Simulation summary

Q: What does DFT-PBEsol give for yttrium tantalate in I-4m2 (remark: doubtful: the cell is unstable against strain in DFT)?
A: The elastic constant C11 is 348.2 GPa, the elastic constant C12 is 95.75 GPa, the elastic constant C13 is 124.1 GPa, the elastic constant C33 is 201.2 GPa and the elastic constant C44 is -261.4 GPa.

Q: What does SevenNet-l3i5 (machine-learned potential) give for PtZnSi in F-43m?
A: The elastic constant C11 is 120.2 GPa, the elastic constant C12 is 132.4 GPa and the elastic constant C44 is -8.36 GPa.

Q: What does PET-OMat-S (machine-learned potential) give for Hf2InS3 in P-3m1?
A: The elastic constant C11 is 108.1 GPa, the elastic constant C12 is 37.59 GPa, the elastic constant C13 is 15.39 GPa, the elastic constant C33 is 35.76 GPa and the elastic constant C44 is -7.03 GPa.

Task: estimate the CHGNet 0.3.0 (machine-learned potential) result for NiGa2SnO6 in P-6m2.
Answer: elastic constant C11 -412.4 GPa, elastic constant C12 821.4 GPa, elastic constant C13 105.2 GPa, elastic constant C33 160.7 GPa and elastic constant C44 24.73 GPa

Task: estimate the PET-MAD-S 1.6 (machine-learned potential) result for AuZn2 in Fm-3m.
Answer: elastic constant C11 82.56 GPa, elastic constant C12 81.75 GPa and elastic constant C44 -6.33 GPa

Task: estimate the MACE-MPA-0 (machine-learned potential) result for GeCO4 in F-43m.
Answer: elastic constant C11 161.2 GPa, elastic constant C12 150.9 GPa and elastic constant C44 -28.53 GPa

Q: What does GFN1-xTB (tight binding) give for bct Sn in I4/mmm?
A: The elastic constant C11 is 123.1 GPa, the elastic constant C12 is 174.9 GPa, the elastic constant C13 is 162.5 GPa, the elastic constant C33 is 275.3 GPa and the elastic constant C44 is 92.17 GPa.

Q: What does MACE-MPA-0 (machine-learned potential) give for TaNb2VC3 in R3m?
A: The elastic constant C11 is 478.4 GPa, the elastic constant C12 is 183.3 GPa, the elastic constant C13 is 176.5 GPa, the elastic constant C33 is 325.7 GPa and the elastic constant C44 is -16.86 GPa.